Simulation summary

a-SiO2 terminated by OH at an areal density of 4.1 nm⁻², loss peak (mostly the O-H stretch of hydrogen-bonded OH bonded to Si; the lower in wavenumber of 2 such) in the infrared difference spectrum (after less before, reacting groups only, field normal to the surface, 20 cm-1 line width) of the step O-H* + O-SiMe2(NMe2)* → (O)2SiMe2* + HNMe2 (earlier: SiMe2(NMe2)2 binds at O-H and loses NMe2 as HNMe2), 1.5 nm² per periodic cell by r2SCAN+rVV10 (remark: such values missed their lab check in r2SCAN+rVV10; one small patch, and a learned potential made the glass; the product may have lower forms) => harmonic normal-mode frequency 3010 cm^-1
H/Si(100)-(2×1) at 1 ML coverage (one H on each dimerized Si), band of the bend of CH bonded to two C and Ru (the 2nd highest in wavenumber of 6 such; one mode per cell) at the reacting site after the step Si-H* + RuCp2 → Si-Ru(C5H5)* + CpH, 1.2 nm² per periodic cell by PBEsol (remark: the product may have lower forms) => harmonic normal-mode frequency 1217 cm^-1
θ-Al2O3 (C2/m), F on O's site next to interstitial H, charge 0, at a 3-fold site of O, C1 symmetry, local vibrational mode: the highest of 3, mainly a stretch of Al-H by RPBE at r2SCAN's lattice (remark: rough, as the stretch pulls hard on its neighbours) => mode frequency (harmonic) 1979 cm^-1
clean GaN(0001)-2×2 with Ga adatoms, band of the bend of OH bonded to Ga (one mode per cell) at the reacting site after the step H2O(g) → OH* + H* (at an adatom and the nearest rest atom (bare Ga and bare Ga)), 1.0 nm² per periodic cell by rev-vdW-DF2 (remark: the product may have lower forms) => harmonic normal-mode frequency 830 cm^-1
hydroxylated monoclinic HfO2(-111), with 2.3 terminal OH and 2.3 bridging OH per nm², band of the O-H stretch of hydrogen-bonded OH bonded to two Hf (one mode per cell) at the reacting site before the step O-H* + SiMe2(NMe2)2 → O-SiMe2(NMe2)* + HNMe2, 1.3 nm² cell by r2SCAN+rVV10 (remark: such values missed their lab check in r2SCAN+rVV10) => harmonic normal-mode frequency 3112 cm^-1, harmonic band position after H → D exchange 2270 cm^-1
beta-Si3N4 (P63/m), C on Si's site next to O on N's site, charge 0, Cs symmetry, local vibrational mode: the only one, mainly a stretch of N-C by HSE06 at r2SCAN's lattice (remark: may lie within the host's longitudinal optical band) => mode frequency (harmonic) 1193 cm^-1
4H-SiC(0001), with one H on each top Si atom, band of the Si-H stretch of SiH bonded to three C (5 modes per cell) at the reacting site before the step Si-H* + HfCl4 → Si-HfCl3* + HCl, 1.0 nm² cell by PBEsol => ω_harm (intensity-weighted mean) 2120 cm^-1
clean Cu(111) surface, band of the antisymmetric C-H stretch of CH3 bonded to C (the higher in wavenumber of 2 such; one mode per cell) at the reacting site after the step EtSH → SEt* + H* (EtSH dissociates at a bond to H), 0.9 nm² per periodic cell by rev-vdW-DF2 (remark: such values missed their lab check in r2SCAN+rVV10; the product may have lower forms) => harmonic normal-mode frequency 3012 cm^-1